First-principles data

Co4Pt3 in Cmmm by r2SCAN meta-GGA -> bulk modulus 228 GPa
HfNZr3 in No. 31 by r2SCAN meta-GGA -> bulk modulus 126 GPa
Al9Cu3Pd4 in No. 164 by r2SCAN meta-GGA -> energy of formation -0.57 eV per atom
Zn2InSbN4 in I-4 by r²SCAN+rVV10 -> bulk modulus 152 GPa
InTa7Mo2N10 in P-6m2 by r²SCAN+rVV10 -> bulk modulus 315 GPa
Cs3VMo2(SO4)6 in P-1 by r²SCAN+U -> volume 15.6 Å³ per atom
zinc-blende AlAs in F-43m, (311) surface by r2SCAN meta-GGA (remark: may be polar) -> surface energy 1.14 J/m²
Pd4Te in No. 114 by DFT-LDA -> energy of formation -0.17 eV per atom
AlN4Zr6 in No. 63 by r2SCAN meta-GGA -> shear modulus 113 GPa, Young's modulus 282 GPa
CsTa2O5F in I-4m2 by r2SCAN meta-GGA -> energy of formation -3.13 eV per atom
nickel bismuthide (NiBi) in No. 63 by DFT (PBEsol) -> density 12.17 g/cm³, energy above competing phases 76 meV/atom, states at Fermi level 0.62 per eV per atom
Cu2GaAlTe4 in Pmn21, interstitial H by the study of a defect in HSE06 (with r²SCAN+rVV10's lattice and size correction) -> defect's donor level by HSE06, below the conduction-band bottom 0.93 eV, defect's acceptor level by HSE06, above the valence-band top 0.38 eV, defect's deepest level by HSE06, from the nearer band edge 0.38 eV, formation energy of interstitial H⁺ at the valence-band top, from H2 gas, by HSE06 1.70 eV
HfPd5Te2 in No. 139 by r2SCAN meta-GGA -> volume 20.3 Å³ per atom
Zr2Ir in I4/mcm, (310) surface by r2SCAN meta-GGA -> surface energy 1.94 J/m²
BaPtSe2 in Cmcm, (110) surface by r²SCAN+rVV10 -> surface energy 0.46 J/m²
N3NbTa(013) surface in No. 59 by r2SCAN meta-GGA -> work function 4.66 eV
Fe5Ge6Mn7 in No. 38 by r2SCAN meta-GGA -> volume 13.3 Å³ per atom
AsP2 in No. 36 by HSE06 hybrid DFT -> calculated band gap 1.24 eV
B4C7Ti9 in No. 166 by r2SCAN meta-GGA -> density 4.80 g/cm³, energy above competing phases 11 meV/atom, cohesive energy 7.02 eV/atom, states at Fermi level 0.24 per eV per atom
Co5Pt4 in No. 63 by r2SCAN meta-GGA -> largest atomic moment 2.15 μB, lead of parallel spins over the best other order 116 meV per magnetic atom
BaBiKO6Zr in No. 216 by DFT (PBEsol) -> bulk modulus 143 GPa
Mg12Zn3MoTe16 in I-42m by r²SCAN+rVV10 (remark: the magnetic order is undecided) -> net moment 0.12 μB per atom
C3Cd2V4 in No. 166, treated as non-magnetic by r2SCAN meta-GGA -> volume 12.0 Å³ per atom
Ge3Pr3Sm2(201) surface in No. 83 by r2SCAN meta-GGA -> work function 2.79 eV